Crystal; Space group; Case; Functional; Remark; Formation energy [eV per atom]
ordered Cd0.25Zn0.75Se0.5Te0.5; #160; -; r²SCAN; -; -0.67
InNiZn2; #194; -; vdW-DF-cx; doubtful: it includes the strain energy of another functional's geometry; -0.07
HfSSe; #3; -; rev-vdW-DF2; doubtful: it relaxed to a cell whose proportions differ from the given one's by over 8%; -1.15
BaHgIn; #194; -; HSE06; doubtful: it includes the strain energy of another functional's geometry; -0.53
ordered In0.6Al0.4N; #12; -; PBEsol+D3(BJ); doubtful: it includes the strain energy of another functional's geometry; -0.62
SnTe4Y4; #12; -; AM05; doubtful: it includes the strain energy of another functional's geometry; -1.30
AgCu5Nb2Ti2; #99; -; PET-OMat-S (machine-learned potential); -; 0.04
Hg3PbTe4; #160; -; HSE06; -; -0.26
Ge5PbSe8; #12; -; HSE06; doubtful: it includes the strain energy of another functional's geometry; -0.15
Hf5ZrS3; R3; -; PBEsol; -; -1.11
ordered RuSi0.5Ge0.5; #4; -; AM05; doubtful: it includes the strain energy of another functional's geometry; -0.51
AgPbSr; #189; -; HSE06; -; -0.39
ScTaZr6; #187; -; PET-OMat-S (machine-learned potential); -; 0.06
InPt6; #148; -; HSE06; -; -0.15
MgMn2SSe2; #44; -; r²SCAN; not the ground state; -1.15
SrLaZn2Si2; P-3m1; -; HSE06; doubtful: it includes the strain energy of another functional's geometry; -0.58
Cr8Ru; #139; -; RPA@r2SCAN; -; 0.05
CaMgO4; R-3; P-1 order with 50% unlike pairs; LAK; doubtful: it includes the strain energy of another functional's geometry; -2.03
Ag2ScZn; #225; -; PBEsol; -; -0.25
ordered Mg0.5Cd0.5SiAs2; #82; -; PBEsol+D3; -; -0.21
CoFeHf8Zn2; #139; -; r²SCAN; -; -0.17
AlTa4W5; P4/mmm; -; WC; doubtful: it includes the strain energy of another functional's geometry; -0.03
PtRu8; I4/mmm; -; r²SCAN; -; 0.07
Al4Co2Pt; #44; -; MACE-MPA-0 (machine-learned potential); -; -0.40